Calculated properties

* Ag2Ga2Bi in P4/mbm, tetragonal: r2SCAN meta-GGA ρλ along the worst axis 12.7 ×10⁻¹⁶ Ω m²
* Co3PtTe8 in C2/m, monoclinic: r2SCAN+rVV10 ρλ along the worst axis 34.5 ×10⁻¹⁶ Ω m²
* Th2TlH4 in I4/mcm, tetragonal: r2SCAN meta-GGA ρλ along the worst axis 33.8 ×10⁻¹⁶ Ω m²
* Mg3Au4In in P4/mmm, tetragonal: r2SCAN meta-GGA ρλ along the worst axis 11.0 ×10⁻¹⁶ Ω m²
* α-MoGe2: r2SCAN meta-GGA ρλ along the worst axis 108 ×10⁻¹⁶ Ω m²
* Sc6GeAs3P2 in C2/m: r2SCAN meta-GGA ρλ along the worst axis 47.2 ×10⁻¹⁶ Ω m²
* ordered Ta5Te0.5Se1.5 in P4mm, tetragonal: r2SCAN+rVV10 ρλ along the worst axis 99.8 ×10⁻¹⁶ Ω m²
* SrNb7O9 in P4/mmm, tetragonal: r2SCAN meta-GGA ρλ along the worst axis 69.6 ×10⁻¹⁶ Ω m²
* Ti6RhIr in Cmmm, orthorhombic: r2SCAN meta-GGA ρλ along the worst axis 21.1 ×10⁻¹⁶ Ω m²
* Sc4GeAsS2 in P2/m: r2SCAN meta-GGA ρλ along the worst axis 22.9 ×10⁻¹⁶ Ω m²
* ScMg3Rh3 in Cmmm, orthorhombic: r2SCAN meta-GGA ρλ along the worst axis 16.3 ×10⁻¹⁶ Ω m²
* La3RuC3 in Cmcm, orthorhombic: r2SCAN meta-GGA ρλ along the worst axis 61.0 ×10⁻¹⁶ Ω m²